PBEsol gives Mg incorporated on the Sn sublattice in SnSi6C (space group P1, triclinic) (1 out of 4) a substitution energy of -0.24 eV.
LDA gives Tl6SeI5 (space group Cm) (close pair) (remark: doubtful: it includes the strain energy of another functional's geometry) an interaction energy of the pair (negative for attraction) of -0.462 eV.
LDA gives the (111) surface of fluorite-type CoSi2 (space group Fm-3m) (15.4 Å film) (remark: doubtful: it includes the strain energy of another functional's geometry) a surface energy of 1.86 J/m².
PW91 gives Pd6Si2Ge (space group P-6) (remark: doubtful: it includes the strain energy of another functional's geometry) an energy of mixing from Pd2Ge and Pd2Si in the P-62m structure of -13.29 meV/atom.
r2SCAN predicts that rock-salt LuBi (001) (space group Fm-3m, cubic) (9.2 Å slab) has a work function of 3.75 eV.
PBE predicts that Zr incorporated on the Nb sublattice in TiNbCo4 (space group F-43m, cubic) (1 out of 4) has a lattice constant a of 6.706 Å, a mean distance from the doped site to its 16 nearest neighbours of 2.847 Å and a change in volume per atom of 1.102 %.
PBEsol gives Mg3MnO4 (space group Pm-3m, cubic) a largest spin moment on one atom of 4.245 μB.
PBEsol predicts that LiLaSb2 (100) (space group P4/nmm, tetragonal) (6.5 Å slab) has an ionization energy of 3.31 eV.